Simulation summary

formula	symmetry	case	theory	remark	¹⁷O quadrupole coupling constant [MHz]	Voronoi atomic spin population ρ [electrons]
ordered Hf0.5Zr0.5O2	#7	H_i–W_Hf center, polar orthorhombic phase, Hf and Zr in alternate (001) planes, charge 0, spin 1/2, about C1 symmetry, nucleus: O with 1 W at 2.05 Å, 1 H at 2.06 Å, 1 Hf at 2.09 Å and 1 Zr at 2.21 Å, 2.05 Å from the atom with the most spin	r2SCAN on HSE06 geometries	-	-3.17	0.046
monoclinic HfO2	-	Li_i–N_O center, charge -1, spin 1/2, on the O site with 4 Hf at a mean 2.20 Å, about C1 symmetry, nucleus: O with 1 Li at 2.03 Å and 4 Hf at 2.14 to 2.30 Å, 3.93 Å from the atom with the most spin	r2SCAN on HSE06 geometries	this charge is never the stable one	1.03	0.031
sapphire (Al2O3)	-	Cu_i–Ga_Al center, charge +2, spin 1/2, about C1 symmetry, nucleus: O with 4 Al at 1.90 to 2.10 Å and 1 Cu at 2.00 Å, 2.0 Å from the atom with the most spin	r2SCAN on HSE06 geometries	-	1.90	0.046
MgO	-	Na_Mg–Na_Mg center, charge -1, spin 1/2, about C2v symmetry, nucleus: O with 6 Mg at 2.11 to 2.19 Å, 2.64 Å from the atom with the most spin	r2SCAN on HSE06 geometries	HSE06, which gave the structure, may spread the hole too far	-3.10	0.176